Simulation summary

## monoclinic HfO$_2$ (space group #14), substitutional titanium impurity at the hafnium site next to a substitutional sulfur impurity at the oxygen site, charge 0, on the O site with 4 Hf at 2.14 to 2.25 Å, atom: Hf with 6 O at 2.02 to 2.26 Å and 1 S at 2.48 Å, 2.5 Å from the defect
PBEsol ΔSCF on r2SCAN geometries results
remark: such values missed their lab check, which had only other elements; the frozen core may make Hf's shifts 10 to 20% too large
Hf 4f core-level shift relative to the perfect crystal: -0.36 eV

## m-HfO$_2$(001)/a-SiO$_2$ heterostructure, Hf atom (bonded to 6 O at 2.02 to 2.24 Å; 2.1 Å from the defect's centre; 4.0 Å into the monoclinic HfO2 from the interface) at an O vacancy (charge -1; spin moment 1 μB; 2.5 Å into the monoclinic HfO2 from the interface) in a stack
r2SCAN ΔSCF on HSE06 geometries results
remark: atoms' shifts narrowly missed their lab check; one small model of the interface; the mean of any spin-split line; includes a move of the unpaired electrons, which photoemission may not show; the frozen core made Hf's shifts 21% too large in test molecules
Hf 4f binding energy shift with respect to the average peak position within the monoclinic HfO$_2$ without the defect: -1.61 eV

## ZrHfO$_4$ (space group #7), substitutional strontium impurity at the hafnium site next to a substitutional nitrogen impurity at the oxygen site, polar orthorhombic phase, Hf and Zr in alternate (001) planes, charge -1, on the O site with 2 Hf at 2.12 to 2.24 Å and 2 Zr at 2.15 to 2.26 Å, atom: Hf with 6 O at 2.00 to 2.25 Å and 1 N at 2.12 Å, 2.1 Å from the defect
PBEsol ΔSCF on r2SCAN geometries results
remark: such values missed their lab check, which had only other elements; the frozen core may make Hf's shifts 10 to 20% too large
Hf 4f core-level shift relative to the perfect crystal: -0.45 eV

## HfO$_2$ on Si(001) with an interfacial SiO$_2$ layer, Hf atom (bonded to 5 O at 1.96 to 2.18 Å; 0.7 Å into the amorphous SiO2 from the SiO2/HfO2 interface nearest the channel's upper face) in a stack
PBEsol ΔSCF on HSE06 geometries results
remark: atoms' shifts narrowly missed their lab check; one small model of the interface; a final state kept from drawing electrons into an empty level; the frozen core made Hf's shifts 21% too large in test molecules; includes this model's interface dipole
Hf 4f chemical shift from the average binding energy in the bulk-like region of the amorphous HfO$_2$: 0.65 eV
initial-state contribution to the Hf 4f core-level shift relative to the mean line inside the amorphous HfO$_2$: 0.38 eV
final-state part of the Hf 4f CLS (vs. a-HfO$_2$ interior mean): 0.27 eV

## amorphous HfO2 on amorphous Al2O3, Hf atom (bonded to 6 O at 1.92 to 2.23 Å; 3.0 Å from the defect's centre; 5.9 Å into the amorphous HfO2 from the other interface) at interstitial H (charge +1; 4.7 Å into the amorphous HfO2 from the interface) in a stack
PBEsol ΔSCF on HSE06 geometries results
remark: atoms' shifts narrowly missed their lab check; one small model of the interface; the frozen core made Hf's shifts 21% too large in test molecules
Hf 4f core-level shift relative to the same atom in the defect-free structure: 0.14 eV
Hf 4f core-level shift in the initial-state approximation, with respect to the same atom in the absence of the defect: 0.13 eV
final-state contribution to the Hf 4f core-level shift relative to the same atom without the defect: 0.01 eV